{"compound": "[Ti(H2PO4)(H3PO4)(OH)(H2O)3]²⁺ in aqueous solution", "system": "octahedral, singlet, ligand bound by 2 phosphoryl O, protonated at phosphoryl O ×5; ligand, in any protonation state: phosphate", "method": "B3LYP-D4/C-PCM with no outer waters", "shortest phosphoryl O–Ti bond [Å]": 1.878, "longest Ti–O(phosphoryl) bond length [Å]": 1.928, "length of the Ti–O(H) bond [Å]": 1.750, "length of the shortest Ti–OH₂ bond [Å]": 2.059, "Ti–H2O bond length (max) [Å]": 2.154}